DFT results

## lone Li atom on free-standing trigonal-prismatic (1H) monolayer MoS2 with two O replacing the stacked S pair of one column
HSE06+rVV10 on r²SCAN+rVV10 geometries results
remark: not checked against measurements; assumes that the spin changes freely
barrier to cross the sheet from its landing position: 5.12 eV

## one W atom on free-standing monolayer h-BN with a single N vacancy
rev-vdW-DF2 on r²SCAN+rVV10 geometries results
remark: not checked against measurements; assumes that the spin changes freely; leaving the opening costs more
energy barrier for penetration through the sheet from above, measured from the landing site: 2.57 eV
activation energy for passing through the sheet from below, starting from the landing site: 2.57 eV

## one Hf atom on a free-standing 1H-MoS2 sheet with an O impurity on one S site of the upper surface
rev-vdW-DF2 on r²SCAN+rVV10 geometries results
remark: not checked against measurements; from below, a trap on the path costs more to leave; assumes that the spin changes freely
energy barrier for penetration through the sheet from above, measured from the landing site: 2.91 eV
activation energy for passing through the sheet from below, starting from the landing site: 1.23 eV

## isolated Mn atom on defective free-standing ML 1T-HfS2 (one V_S, upper S sublayer)
HSE06+rVV10 on r²SCAN+rVV10 geometries results
remark: not checked against measurements
energy barrier for penetration through the sheet from above, measured from the landing site: 2.40 eV
activation energy for passing through the sheet from below, starting from the landing site: 2.15 eV